Simulation summary

Au2InAlTe4 [#121] by r²SCAN => formation energy from the elements -0.31 eV per atom
Ti4SnBiN2 [P-6m2], (11-20) surface, 4.8 Å film by PBEsol => DOS near E_F (about ±0.2 eV) 0.718 states/eV per atom
La2MoO6 [#14], neutral lanthanum self-interstitial (La_i), 36-atom cell by PBEsol (remark: doubtful: the cell isn't fully relaxed) => net magnetic moment of the simulation cell (spin only) 1 μ_B, highest spin magnetic moment among all atomic sites 0.430 μ_B
La2YSbP [#26] by HSE06 => DOS near E_F (about ±0.4 eV) 0.589 states/eV per atom
ZnIn2 [#225], neutral interstitial oxygen atom (O_i), 24-atom cell, Zn-rich by HSE06 (remark: doubtful: it includes the strain energy of another functional's geometry) => E_form -1.07 eV
Pd9Au2Ag [#123], neutral vacancy on the gold sublattice (VAu), 24-atom cell, from the pure elements by r2SCAN+D3(BJ)-ATM => E_form 1.69 eV
stibnite Sb2S3 [#62], gold incorporated on the antimony sublattice (AuSb) (5-fold site), 1 in 16 by rVV10 => substitutional energy 1.88 eV
MgZnGeSiO6 [#9] by revTPSS => calculated bandgap energy 3.31 eV